Formula; Symmetry; Case; lab value; Functional; Result
Ti4GeN2; Cmcm, no. 63; -; -; r2SCAN; "ρ 5.63 g/cm^3; decomposition energy ΔEd (compound minus competing phases) 46 meV atom⁻¹; E_coh 6.01 eV atom⁻¹; density of states at the Fermi level 0.46 per eV per atom"
ordered In0.2Al0.8N; Cmc21, no. 36; -; -; r2SCAN; "ρ 4.32 g/cm^3; decomposition energy ΔEd (compound minus competing phases) 24 meV atom⁻¹; E_coh 5.38 eV atom⁻¹"
LiSb5Te2; R-3m; -; -; r²SCAN+D4; "ρ 6.33 g/cm^3; density of states at the Fermi level 0.117 per eV per atom"
ScSbO3; P-31c, no. 163; -; -; r2SCAN; "ρ 4.18 g/cm^3; decomposition energy ΔEd (compound minus competing phases) 32 meV atom⁻¹; E_coh 5.62 eV atom⁻¹"
K6In2NHS5; P1, no. 1; non-spin-polarized; -; r²SCAN+rVV10; "ρ 2.63 g/cm^3; E_coh 3.27 eV atom⁻¹"
ordered In0.5Al1.5Te3; P32, no. 145; -; -; r²SCAN+rVV10; "ρ 4.87 g/cm^3; E_coh 3.39 eV atom⁻¹"
PtAl; P63/mmc, no. 194; -; PtAl (P213): density = 12.8 g/cm³ (X-ray); r2SCAN; "ρ 11.10 g/cm^3; decomposition energy ΔEd (compound minus competing phases) 155 meV atom⁻¹; E_coh 5.59 eV atom⁻¹; density of states at the Fermi level 0.22 per eV per atom"
Nb2In2C; P63/mmc; -; -; r²SCAN+rVV10; "ρ 8.07 g/cm^3; E_coh 5.75 eV atom⁻¹; density of states at the Fermi level 0.422 per eV per atom"
Th3P4-type La3Se4; -; -; -; r2SCAN; "ρ 6.45 g/cm^3; decomposition energy ΔEd (compound minus competing phases) 18 meV atom⁻¹; E_coh 5.43 eV atom⁻¹; density of states at the Fermi level 0.97 per eV per atom"
Gd7Cu16ZnO32; P1; -; -; r²SCAN+U; ρ 7.27 g/cm^3
Cs4PdTe2Br2; Cmmm, no. 65; -; -; r²SCAN+rVV10; "ρ 5.06 g/cm^3; decomposition energy ΔEd (compound minus competing phases) 38 meV atom⁻¹; E_coh 3.15 eV atom⁻¹"
CsBa4Si5; Pmmn; -; -; r²SCAN+rVV10; "ρ 3.82 g/cm^3; decomposition energy ΔEd (compound minus competing phases) 28 meV atom⁻¹; E_coh 3.83 eV atom⁻¹; density of states at the Fermi level 0.57 per eV per atom"